DFT results

InAsF4 (Cmmm) / GGA-PBE / volume: 19 Å³/atom
titanium tin sulfide (TiSnS4) (P2/m), using the ZrSnS4 cell parameters / PBE+D3(BJ) / mean distance to the nearest neighbour: 2.495 Å / mean distance from the Ti site to its 6 nearest neighbours: 2.478 Å
SnSSe, 2D slab / HSE06@PBE (remark: doubtful) / ionization energy: 6.5 eV
ordered Hf0.75Zr0.25O2 (I-42m) / SevenNet-l3i5 (machine-learned potential) (remark: without LO-TO splitting) / top optical phonon: 694 cm-1
GeSb2S4 (R3m) / rev-vdW-DF2 / volume: 23 Å³/atom
silver copper antimonide (AgCu2Sb) (F-43m) / r²SCAN (remark: without LO-TO splitting) / top optical phonon: 119 cm-1
CsGaF4 (I-4m2) / GGA-PBEsol (remark: doubtful) / lowest optical phonon at the zone centre (negative if imaginary): -52.62 cm⁻¹
Pt2Cu3Al5 (P4/mmm) / GGA-PBEsol (remark: doubtful: it includes the strain energy of another functional's geometry) / energy of formation: -0.5 eV/atom
Sr3AlNbO7 (I4mm) / PBE+rVV10L (remark: doubtful: the gap is so narrow that the bands may be crossed or inverted) / calculated smallest direct gap: 0.621 eV
Zr4GeSb7 (Pm), -1.6% (001) biaxial strain / r²SCAN / longest distance from Ge to its first shell of neighbours: 3.043 Å / strain normal to the (001) plane: 0.993 %
MgZn3Bi2S (P4/mmm) / LDA / volume: 25 Å³/atom
indium aluminum antimonide (InAl5Sb6) (P31m), -2.4% (10-10) biaxial strain / AM05 / calculated smallest direct gap: 0.679 eV